TiMoCo6 (I4/mmm)
functional: r2SCAN meta-GGA
volume: 11.1 Å³ per atom

ordered WSi1.5Ge0.5 (Amm2), -2.4% uniaxial deformation along [100]
functional: DFT (PBEsol)
volume: 13.6 Å³ per atom

ordered Hf0.25Ti0.75Se2 (C2/m), under 1.5 GPa
functional: PET-MAD-S 1.6 (machine-learned potential)
volume: 22.2 Å³ per atom

Sn2BiScSe2S3 (Cm)
functional: r2SCAN meta-GGA
volume: 26.9 Å³ per atom

Rb2MnBr4 (Fmmm)
functional: DFT (PBEsol)
volume: 33.1 Å³ per atom

ZnN (F-43m)
functional: PET-OMat-S (machine-learned potential)
volume: 12.0 Å³ per atom

NiGe2 (nickel digermanide) (Cmce), ε_biax = -1% in the (010) plane
functional: DFT (PBEsol)
volume: 14.5 Å³ per atom

Ru7Ir (P-6m2)
functional: r2SCAN meta-GGA
volume: 13.6 Å³ per atom